DFT results

When Y2Se3 (1 0 3) in Fddd (outermost layer Y2Se3, subsurface Y2Se3) is calculated with r²SCAN+rVV10, the surface formation energy is 0.6 J/m^2.

We ran DFT (r2SCAN) on AgVOF4 (0 0 1) in P2_1/c (outermost layer F, subsurface F, from the bulk band edges) and found that its VBM depth below vacuum is 8.2 eV.

When Mn5Ga2B2 (0 0 1) in Cmce (outermost layer MnGa2, subsurface B and, on the other side, outermost layer B, subsurface 2 Mn) is calculated with DFT (r2SCAN), the γ_avg is 2.06 J/m^2 and the tensile surface stress averaged over both faces and all in-plane directions is 1.3 N/m.

When a V_O-F_O pair in monoclinic ZrO2 in P2_1/c is calculated with hybrid DFT (HSE06), the defect magnetic moment μ in the q = +3 state is 0 Bohr magnetons, the defect magnetic moment μ in the q = +2 state is 1 Bohr magnetons, the defect magnetic moment μ in the q = +1 state is 0 Bohr magnetons, the defect magnetic moment μ in the q = 0 state is 1 Bohr magnetons and the defect magnetic moment μ in the q = -1 state is 0 Bohr magnetons.

When a chemically disordered alloy of CaMoxFe1−xO3 (x = 0.75) in Pnma is calculated with r²SCAN+U (remark: One of its two starts of the spins gave no result, and may have been far lower, so its energies are only upper limits), the heat of mixing is -59.2 meV per atom, the ΔH_mix/[x(1 − x)] is -1.578 eV per shared site, the density is 4.90 g/cm³ and the relative volume of mixing ΔV_mix/V_Vegard is 1.1 %.

When diffusion of the O_Si-V_Si complex in Si (-1 charge state, unpaired electrons: 1) is calculated with DFT (r2SCAN) (remark: The program warned of excitonic_instability at the lowest form or on the highest hop, so an electronic state may not be the lowest; In HSE06 the form with 3 unpaired electrons is 0.09 eV lower, and its own barrier is 2.28 eV; this method missed its lab check), the E_mig for diffusion in three dimensions is 1.73 eV.

We ran hybrid DFT (HSE06) on a Fe_Ga-F_O pair in monoclinic Ga2O3 and found that its defect magnetic moment μ in the q = +2 state is 4 Bohr magnetons, its defect magnetic moment μ in the q = +1 state is 5 Bohr magnetons and its defect magnetic moment μ in the q = 0 state is 4 Bohr magnetons.

When UO2Br (0 1 0) in Cmcm (outermost layer Br, subsurface UO, from the bulk band edges) is calculated with r²SCAN+rVV10, the VBM depth below vacuum is 6.8 eV.

When Ca5MgZn2 (0 0 1) in I4/mcm (outermost layer 2 Ca, subsurface CaZn2) is calculated with DFT (r2SCAN), the work function φ is 2.7 eV.

We ran hybrid DFT (HSE06) on a V_Ga-Zn_Ga pair in InGaZnO4 in P2/m (modeled as an ordered alloy) (remark: Zn_Ga–v_Ga(-4) may not be converged; shallow levels aren't counted) and found that its most negative thermodynamically stable charge state is -4 e.

We ran r²SCAN+rVV10 on a small hole polaron in HgCd2S3 in Cmc2_1 (remark: no self-trapped carrier was found) and found that its E_trap is 0.00 eV.

When AgPuCl4 in C2/m is calculated with r²SCAN+rVV10, the calculated minimum vertical gap between the valence and conduction bands is 1.10 eV and the calculated E_g^SOC is 0.89 eV.

When the N_i defect in ScGa7N8 in Cm is calculated with hybrid DFT (HSE06), the (+2/+1) thermodynamic transition level above the valence band edge is 1.17 eV, the (+2/+1) thermodynamic transition level below the conduction band edge is 2.21 eV, the (+1/0) thermodynamic transition level above the valence band edge is 1.63 eV, the (+1/0) thermodynamic transition level below the conduction band edge is 1.75 eV, the (0/-1) thermodynamic transition level above the valence band edge is 2.65 eV and the (0/-1) thermodynamic transition level below the conduction band edge is 0.73 eV.

When the F_O defect in ABW-type RbAlSiO4 (on the 4a site, fractional coordinates 0.01, 0.41, 0.52) is calculated with r²SCAN with HSE06 band edges, the number of unpaired spins in charge state +1 is 0.00, the number of unpaired spins in charge state 0 is 1 and the number of unpaired spins in charge state -1 is 0.00.

When the (01-12) surface of CuCoO3 in R-3 (ending in 2 O over CuCo, from the bulk band edges) is calculated with r²SCAN+U, the EA is 5.4 eV.

When BiCO3 in R-3m is calculated with r²SCAN+rVV10, the energy of exfoliation is 28.2 meV/Å^2, the energy per atom required to isolate a layer from the bulk is 62 meV per atom and the monolayer ionization potential is 5.64 eV.